Crystal; Symmetry; System; Functional; Result
kesterite Cu2ZnSnSe4; I-4; +2.4% biaxial strain in the (001) plane; PBEsol; "strain energy per atom 5.413 meV per atom; average in-plane normal stress (+ tensile, − compressive) 1.618 GPa"
MnCoSb4; #10; -2% uniaxial deformation along [100]; MACE-MPA-0 (machine-learned potential); "strain energy per atom 1.613 meV per atom; longitudinal stress in uniaxial tension (+) or compression (−) -1.105 GPa"
ordered Zr0.5Ti0.5O2; #18; -1% (010) biaxial strain; PET-OMat-S (machine-learned potential); "strain energy per atom 2.270 meV per atom; average in-plane normal stress (+ tensile, − compressive) -3.205 GPa"
ScBiMn2O6; R3; +3.6% uniaxial strain along [0001], other dimensions held; MACE-MPA-0 (machine-learned potential); "strain energy per atom 8.589 meV per atom; longitudinal stress in uniaxial tension (+) or compression (−) 5.788 GPa"